DFT results

| Crystal | Symmetry | Case | Method | Remark | Result | experiment |
|---|---|---|---|---|---|---|
| ZrTiSi4 | F222 | - | DFT (PBEsol) | - | V/N 15.1 Å3/atom | - |
| rhombohedral lanthanum aluminum oxide | R3̄c | - | DFT (PBE) | - | calculated widest band gap in the vicinity of the Fermi level 3.992 eV; calculated gap between the highest occupied and lowest unoccupied levels 3.992 eV | band gap 5.6 eV (perovskite) |
| tetragonal Zr₄CP₄ | I4/mmm | (100) surface, 4.6 Å slab | DFT (PBEsol) | - | calculated lowest direct band-gap energy E_dir 0.512 eV | - |
| orthorhombic TaNiSi₂ | Pmn2₁ | (100) surface, 4.1 Å slab | DFT (PBE) | - | surface energy 1.24 J m⁻² | - |
| monoclinic In₂Ga₂P₃Bi | Cm | - | DFT (PBEsol) | - | a-axis lattice constant 13.86 Å; unit cell dimension b 4.090 Å; unit-cell edge length c 7.231 Å; density 5.521 g/cc; avg. NN distance rNN 2.459 Å; lattice parameter β (conventional cell) 99.98 deg | - |
| rhombohedral ordered InP₀.₅As₀.₅ | R3m | (112̄0) surface, 4.2 Å slab | r2SCAN+D4 | - | electron affinity χ 3.52 eV | - |
| rhombohedral MnZnO₃ | R32 | praseodymium substitutional on manganese (PrMn), 1/8 substitution | DFT (PBEsol) | - | total spin magnetic moment of the cell 2 μ_B; largest local spin magnetic moment μ_spin 2.256 μ_B | - |
| monoclinic ordered Ni₂Ge₀.₂₅Si₀.₇₅ | Pm | neutral nickel-site vacancy (VNi) (site 6 of 8), 24-atom supercell, referenced to the pure elements | r2SCAN meta-GGA | doubtful: it includes the strain energy of another functional's geometry | formation energy E_f 0.80 eV | - |
| Ru | Fm-3m | neutral Ru interstitial, 36-atom cell, from the pure elements | GFN1-xTB (tight binding) | - | formation energy E_f 4.99 eV | - |
| IrPd3 | P-3m1 | (10-10) surface, 7.0 Å film | DFT-LDA | - | electronic DOS in a window of about ±0.2 eV centered on the Fermi energy 1.710 states/eV per atom | - |
| TiNiSi2 | Pmn21 | - | PET-OMat-S (machine-learned potential) | - | V/N 13.1 Å3/atom | - |
| tetragonal ordered PbMo₀.₅W₀.₅O₄ | I4̄ | - | r2SCAN meta-GGA | - | electron band mass 1.15 mₑ | - |
| tetragonal Fe₄PbAs | P4mm | - | DFT (PBE) | - | calculated band gap 0.00 eV | - |
| TiSn3O8 | P3m1 | - | WC | - | calculated band gap 2.37 eV | - |
| monoclinic BiSb₃SeTe₅ | Cm | two-dimensional structure, 2-layer stack | PBE+D3 | - | electron affinity χ 4.40 eV | - |
| HCdOCl | P63mc | N substituting for O, 1 in 8 | HSE06 hybrid DFT | - | calculated widest band gap in the vicinity of the Fermi level 2.556 eV; calculated gap between the highest occupied and lowest unoccupied levels 0.000 eV; total spin magnetic moment of the cell 1 μ_B; largest local spin magnetic moment μ_spin 0.543 μ_B | - |
| Mg3Zn2O5 | I4/mmm | neutral Zn vacancy, 50-atom cell | DFT (PBEsol) | doubtful: the moment doesn't fit the electron count, so bands are partly filled on this k-mesh | total spin magnetic moment of the cell 0.667 μ_B; largest local spin magnetic moment μ_spin 0.085 μ_B | - |
| monoclinic WMo₆ | C2/m | - | PET-OMat-S (machine-learned potential) | - | minimum optical phonon frequency ω_min at the Γ point (imaginary modes negative) 108.9 cm^-1 | - |
| tetragonal Y₂Pd₂Pb | P4/mbm | neutral palladium-on-lead antisite (PdPb), simulation box of 30 atoms | r2SCAN meta-GGA | - | electronic DOS in a window of about ±0.4 eV centered on the Fermi energy 0.500 states/eV per atom | - |
| Ni2BiAsP2 | P21 | - | r2SCAN meta-GGA | doubtful: it includes the strain energy of another functional's geometry | formation energy per atom -0.15 eV atom⁻¹ | - |
| orthorhombic ordered Si₁.₅Ge₀.₅C | Pmm2 | - | DFT (PBE) | - | electronic DOS in a window of about ±0.4 eV centered on the Fermi energy 0.130 states/eV per atom | - |
| triclinic ordered AlTa₀.₅Nb₀.₅N₂O | P1 | carbon substitutional on nitrogen (CN) (site 3 of 4), 1/12 substitution | DFT (PBEsol) | - | a-axis lattice constant 5.430 Å; unit cell dimension b 5.816 Å; unit-cell edge length c 5.823 Å; ⟨d⟩ from the doped site to its 3 NNs 2.022 Å; change in average atomic volume 1.144 % | - |
| hexagonal MoSe₂ (molybdenum diselenide) | P6₃/mmc | iron substitutional on molybdenum (FeMo), doped at 1 in 8, biaxially strained by -3% in the (0001) plane | HSEsol | - | largest local spin magnetic moment μ_spin 2.999 μ_B | - |
| monoclinic ZrSSe | C2/m | bromine substitutional on sulfur (BrS), 1/12 substitution | PBE+D3(BJ) | - | a-axis lattice constant 13.46 Å; unit cell dimension b 3.682 Å; unit-cell edge length c 6.376 Å; ⟨d⟩ from the doped site to its 3 NNs 2.815 Å; change in average atomic volume 0.720 % | - |